Task: estimate the HSE06 result for CaCs2Cl4 (No. 139).
Answer: theoretical band-gap energy 6.37 eV

Q: What does r²SCAN give for ZnCuY2P2O2 (No. 115)?
A: The V/N is 15.9 Å^3/atom.

Task: estimate the HSE06 result for scheelite zirconium germanate (+4.5% biaxial strain parallel to (001), zero out-of-plane strain).
Answer: theoretical band-gap energy 5.02 eV

Task: estimate the GFN1-xTB (tight binding) result for ordered In0.25Ga0.75P0.75Sb0.25 (No. 160) ((0001) plane strained biaxially by +1%).
Answer: strain energy 2.007 meV/atom and mean in-plane stress σ_∥ (positive = tensile) 1.290 GPa

Task: estimate the r²SCAN result for Be3Hg2ZnS6 (P3m1).
Answer: theoretical lowest direct bandgap 0.643 eV

Q: What does PET-MAD-S 1.6 (machine-learned potential) give for ordered Mg0.5Zn0.5O (No. 156)?
A: The directionally averaged lattice thermal conductivity κ_L at room temperature is 44.36 W/m-K, the κ_L perpendicular to c at room temperature is 49.41 W/m-K, the κ_L,c(300 K) is 34.26 W/m-K and the orientation-averaged phonon thermal conductivity at room temperature for isotopically pure material is 48.65 W/m-K.

Task: estimate the HSE06 result for Cd2AsI (I-42d) (at 1 GPa) (remark: without LO-TO splitting).
Answer: highest optical phonon frequency at Γ 252 cm^-1

Task: estimate the PBEsol result for ordered CdS0.6Se0.2Te0.2 (No. 44).
Answer: V/N 27.1 Å^3/atom

Task: estimate the PET-OMat-S (machine-learned potential) result for V5Zr (No. 65).
Answer: bulk modulus B_0 137 GPa

Q: What does LDA give for SnInSeS (R3m)?
A: The density of states within about 0.2 eV of the Fermi energy is 0.563 states/eV per atom and the mean magnitude of the group velocity on the Fermi surface is 5.346 10⁵ m/s.

Task: estimate the LDA result for VTi2CN2 (No. 139).
Answer: V/N 8.9 Å^3/atom

Task: estimate the PBEsol result for In4HgAs4S (No. 160).
Answer: lowest Γ-point phonon frequency excluding acoustic modes (imaginary reported as negative) 22.48 cm^-1